First-principles data

The band of the O-H stretch of weakly hydrogen-bonded OH bonded to Si (one mode per cell) at the reacting site before the step O-SiMe3* + SiH2(NEt2)2 → O-SiH2(NEt2)* + SiMe3(NEt2) (earlier: SiMe3(NMe2) binds at O-H and loses NMe2 as HNMe2) on α-cristobalite SiO₂(101) with a single-silanol density of 4.9 nm⁻² (computational cell 1.6 nm² in area) was studied in r²SCAN+rVV10 (remark: such values missed their lab check in r2SCAN+rVV10; rough for a hydrogen-bonded group), where its Morse-corrected vibrational frequency equals 3497 1/cm.
Within HSE06 on r²SCAN geometries, an O atom (bonded to 1 In and 2 Ga; 3.44 Å from the defect) at interstitial H (charge +1; as a hydroxyl; nearest metals Ga at 2.4 Å, Ga at 2.5 Å, In at 2.5 Å, Ga at 2.6 Å and In at 2.8 Å) in amorphous indium-gallium oxide (1:2 In:Ga) (remark: such values missed their lab check; a learned potential made the glass) is found to have a ¹⁷O C_Q of -5.10 MHz.
Within r²SCAN on r²SCAN+rVV10 geometries, the reaction Si-H + HBr → Si-Br + H2 of one molecule with one Si-H bond in Si-rich a-SiN:H with 13 at.% H (Si₅₂N₅₆H₁₆ model) (one site selected for low TS energy, d(Si–H) = 1.48 Å, attacked Si with 1 H and 3 N neighbors, leaving H with 1 Si) (remark: barely checked against measurements; the glass is a bond-switching model; probably about 0.2 eV too low, to judge by coupled cluster on molecules) is found to have a saddle-point energy (isolated molecule + pristine glass taken as zero) of 0.99 eV and an E_a (from the molecule's lowest state next to the bond) of 1.05 eV.
Within HSE06-D3(BJ)//r²SCAN+rVV10, the reaction N-H* + ScCp3 → N-Sc(C5H5)2* + CpH (first ligand exchange) on (0001) surface of β-Si₃N₄ covered with NH₂ (6.0 nm⁻²) and NH (6.0 nm⁻²) (simulation box cross-sectional area: 1.50 nm2) (remark: r2SCAN+rVV10 missed its lab check on barriers) is found to have a forward barrier from the adsorbed state of 1.61 eV, a barrier height measured from the separated reactants of 0.47 eV, a reverse barrier height measured from the adsorbed product state of 0.94 eV and an overall activation energy (maximum energy increase from any state to any later state, including desorption) of 1.61 eV.